Simulation summary

* YPt2Pd3 [C2/m], Zn atom occupying a Pt lattice site (next to 6 Pd and 6 Pt), 1 in 12: r2SCAN+SOC density of states within about 0.4 eV of the Fermi level 0.704 states/eV per atom